First-principles data

We ran r2SCAN+rVV10 on monoclinic AgCdInS3 (010) [No. 8] and found that its surface energy is 0.53 J/m2.